At the r2SCAN meta-GGA level, the Al-F pair (AlSi–FO) in alpha-quartz SiO2 (charge 0, atom: F with 1 Si at 1.66 Å and 1 Al at 1.89 Å, part of the defect) shows a Bader charge of F (ground state) of -0.88 e.

According to RPBE at r2SCAN's lattice, C on O's site next to In on Hf's site in monoclinic HfO2 in P21/c (charge +3, at a 3-fold site of O, C1 symmetry) (remark: the structure may be metastable in r2SCAN) has a mean distance from C to 3 O neighbours (for the defect's C) of 1.423 Å.

According to HSE06 on r2SCAN geometries, an In atom (bonded to 5 O; 3.52 Å from the defect) at interstitial H (charge -1; as H on metal; nearest metals Zn at 1.6 Å, Zn at 2.6 Å, Ga at 2.7 Å, Zn at 3.1 Å and In at 3.1 Å) in amorphous InGaZnO4 of low density (5.24 g/cm³) (remark: such values missed their lab check, which had only other elements; a learned potential made the glass; usually not the lowest form at this charge) has a quadrupole coupling C_Q of ¹¹⁵In of 221 MHz.

According to r2SCAN+rVV10//rev-vdW-DF2, the reaction MoCp2* → Mo(cyclo[CCHCHCHCH])(Cp)* + H* on Mo(321) (remark: the same calculation in rev-vdW-DF2 missed its lab check) has an activation barrier from the adsorbed reactant of 0.56 eV.

At the transition-state theory on HSE06-D3(BJ)//r2SCAN+rVV10 with a ωB97M-V cluster correction level, the reaction GeCl4(g) → GeCl3* + Cl* (dissociative adsorption) at the two atoms of one dimer (bare Si and bare Si) on otherwise H-terminated Si(001)-(2×1) (2.36 nm² supercell) (remark: r2SCAN+rVV10 missed its lab check on barriers) shows a log10 of the rate of crossing the barrier in s⁻¹ (from the gas at 1 Torr, per free site, 400 °C) of 2.9, a log10 of the rate of crossing the barrier in s⁻¹ (from the gas at 1 Torr, per free site, 600 °C) of 2.7, a log10 of the rate of crossing the barrier in s⁻¹ (from the gas at 1 Torr, per free site, 800 °C) of 2.6, a log10 of the rate of crossing the barrier in s⁻¹ (from the gas at 1 Torr, per free site, 1000 °C) of 2.5, a log10 of the rate constant of crossing the barrier in s⁻¹ (from the adsorbed state, 400 °C) of 10.2 and a log10 of the rate constant of crossing the barrier in s⁻¹ (from the adsorbed state, 600 °C) of 10.6.

At the ωB97M-V without VV10//ωB97X-D3(BJ) level, gaseous SbHMe2 (name: hydridodimethylantimony) shows a dipole moment of 0.72 D.

According to CCSD(T)//PBE0-D3(BJ), the gas-phase reaction Si(iBu)(NMe2)3 → Si(NMe2)3 + iBu has a bond dissociation enthalpy at 298 K of 372.9 kJ/mol.

At the PBEsol + harmonic transition-state theory on rescaled r2SCAN geometries and vibrations level, F_i migration in Ru in No. 194 (along the [001] axis of maximum diffusivity) (remark: not checked against measurements; most of the impurity would be trapped at vacancies, so a measured diffusivity would be lower; reaching this path from the most stable site may cost more) shows a log10 of the diffusivity in m²/s (100 °C) of -13.1, a log10 of the diffusivity in m²/s (400 °C) of -10.2, a log10 of the diffusivity in m²/s (800 °C) of -8.9, an activation energy of diffusion (Arrhenius slope at 400 °C) of 0.47 eV and a log10 of the diffusion prefactor D0 in m²/s (400 °C) of -6.7.

At the r2SCAN+rVV10 level, O3 over fluorinated c-Y2O3(111) (bixbyite, 3.1 F_br per nm²) (molecular adsorption, coverage 0.52 nm⁻²) (remark: the gap nearly closes, so it's sensitive to the cell and method) shows a shortest bond from adsorbate O to surface Y of 2.53 Å and a largest change in O-O bond length on adsorption of 0.057 Å.

At the r2SCAN-D4//ωB97X-D3(BJ) level, the gas-phase EI fragmentation WOCl4 + e⁻ → [WCl4]⁺ + O + 2e⁻ (remark: not checked against measurements) shows a thermochemical threshold energy at 0 K of 14.33 eV.

At the optB88-vdW//rev-vdW-DF2 level, Mo(CH3C(CH2)(CH3)N)((CH3)3CN) adsorbed on Si-terminated tetragonal MoSi2(112) (remark: the same calculation in rev-vdW-DF2 missed its lab check) shows a formation energy (against Mo(s), CH4(g), NH3(g) and H2(g)) of 3.77 eV.

At the r2SCAN with HSE06 band edges + a hydrogenic model with r2SCAN's band mass level, a Li interstitial defect (Li_i) in α-Ga2O3 in No. 167 (remark: a lower state may be missing; the host's gap may be too narrow) shows a transition level above valence band (+1/0) of 4.62 eV and a transition level below conduction band (+1/0) of 0.02 eV.

According to HSE06-D3(BJ)//r2SCAN+rVV10, the reaction Al* + 3 F* + 2 SiCl4(g) → Al vacancy + AlFCl2(g) + 2 SiFCl3(g) at a top Al atom (originally bonded to 3 F and 3 O) on fluorinated α-Al2O3(0001), with 10.2 F per nm² (in a rebuilt form of the surface, 1.37 nm² cell) (remark: r2SCAN+rVV10 missed its lab check on which materials etch; the starting site has a lower form; the surface has many rebuilt forms, and lower ones may exist) has an overall reaction energy per atom removed of 3.98 eV.

According to PBE0-D3(BJ)//ωB97X-D3(BJ), the dissociation of an isolated FeO2 molecule into FeO and O⁻ upon capture of a free electron (remark: not checked against measurements; a ground state's spin is unsure) has a thermochemical threshold energy at 0 K of 2.39 eV.

According to PBE0-D3(BJ)//ωB97X-D3(BJ), the gas-phase dissociative ionization e⁻ + ZnMe(dmae) → ZnMe + dmae⁺ (rearranged) + 2 e⁻ (dmae: 2-dimethylaminoethoxo) (remark: not checked against measurements) has a thermochemical threshold energy at 0 K of 8.98 eV.

According to RPBE on rescaled r2SCAN geometries, F trapped at a vacancy of Al in NiAl in No. 221 (F coordinated by 2 Al, one Ni displaced from its lattice site onto the Al sublattice, vacancy formation energy included, F from HF releasing H2, elemental Al reference) (remark: not checked against measurements) has a solution energy (without zero-point energy) of 3.26 eV and a solution energy (with zero-point energy from r2SCAN) of 3.20 eV.